Simulation summary

* NbN on nitride planes Al·Al·Al·Al·Ga·Al·Al·Al·Ga·Al·Al on GaN at +0% strain, In in channel plane 5: LDA (remark: planes in order from the GaN) n_s 22.4 10¹²/cm², ⟨Φ_B⟩ 1.53 eV, min. buckling of a nitride atomic layer 0.55 angstrom, 2D electron gas depth 9.42 angstrom, subband splitting ΔE 0.845 eV